According to HSE06 on r²SCAN+rVV10 geometries, an unsupported 6-cation-layer (100) slab cleaved from ferroelectric o-HfO₂ (Pca21) (polar axis [001], F-substituted surfaces, 1 O per 25 Å² on each face exchanged for 2 F apiece) (remark: not checked against measurements) has a γ_surf (mean of both faces, relative to the crystal and free HF and H2O at 0 K) of 0.0 J/m², a ΔE vs. bulk m-phase (P21/c) and free HF and H₂O at 0 K of 69.7 meV per cation, a ΔE_bulk of the parent phase relative to the m-phase (P21/c) of 72.4 meV per cation, a reaction energy relative to the bare film per O replaced by 2 F, consuming HF and releasing H₂O (negative if favorable) of -2.421 eV, an absolute vacuum-level difference between the two surfaces of 0.00 eV and a Δ(E_vac − E_VBM) relative to the bare film (bulk VBM, mean of the two faces) of 0.31 eV.
According to LDA on r²SCAN+rVV10 geometries, a free-standing (101) film of 6 cation layers cut from polar orthorhombic (Pca21) Hf0.5Zr0.5O2 (polar axis c, Hf and Zr in alternate planes, with 1 × (OH⁻ added on the positive face and H⁺ added on the negative face) per 37 Å² cell) (remark: not checked against measurements) has a γ_surf (mean of both faces, relative to the crystal and free H2O at 0 K) of 1.4 J/m², a relative energy (references: bulk monoclinic P21/c and free H₂O, 0 K) of 563.1 meV per cation, a ΔE_bulk of the parent phase relative to the m-phase (P21/c) of 43.3 meV per cation and an E_ads per charge pair put on the faces of the bare film by taking up H₂O (negative if favourable) of -3.406 eV.
At the r²SCAN on r²SCAN+rVV10 geometries level, an unsupported 8-cation-layer (101) slab cleaved from ferroelectric o-ZrO₂ (Pca21) (polar axis c, in-plane lattice relaxed, with areas as cut, with 1 × (OH⁻ added on the positive face and H⁺ added on the negative face) per 37 Å² cell) (remark: not checked against measurements) shows a γ_surf (mean of both faces, relative to the crystal and free H2O at 0 K) of 1.1 J/m², a relative energy (references: bulk monoclinic P21/c and free H₂O, 0 K) of 378.8 meV per cation and a ΔE_bulk of the parent phase relative to the m-phase (P21/c) of 50.0 meV per cation.